DFT results

1. ordered AgCl$_{0.5}$I$_{0.5}$ (space group R$\bar{3}$m): PBEsol+D3(BJ) hole effective mass m$_h$* harmonically averaged over directions 0.433 m0
2. AlCoFe$_2$ (space group P4/mmm), +1.5% shear deformation between [110] and [001]: DFT (PBEsol) average DOS within approximately ±0.2 eV of the Fermi level 0.937 states/eV per atom, avg. Fermi velocity v$_F$ 2.418 10⁵ m/s, electron spin polarization in an energy window around E$_F$ -60.08 %, largest single-site spin moment (m$_{max}$) 1.942 μB, strain energy 1.084 meV/atom, σ$_{shear}$ 2.049 GPa
3. CaC$_2$ (space group I4/mmm): DFT (PBEsol) lowest Γ-point phonon frequency excluding acoustic modes (imaginary reported as negative) 232.9 cm⁻¹
4. Fe$_3$RuC$_4$ (space group R3): DFT-LDA (remark: doubtful: the gap is so narrow that the bands may be inverted) hole effective mass m$_h$* harmonically averaged over directions 1.496 m0
5. InS (space group P6$_3$mc): MACE-MPA-0 (machine-learned potential) energy per atom referenced to the Pnnm structure 185.0 meV/atom
6. KBiHf2O6 (space group Amm2): HSE06 hybrid DFT calculated minimum vertical band gap 5.292 eV
7. Co$_2$CdO$_3$ (space group I$\bar{4}$m2): PET-OMat-S (machine-learned potential) (remark: not the ground state) C$_{44}$ 39.31 GPa
8. TlMgCa$_6$ (space group R$\bar{3}$m), (0001) biaxial strain, ε = +1.5%: rev-vdW-DF2 average DOS within approximately ±0.2 eV of the Fermi level 0.805 states/eV per atom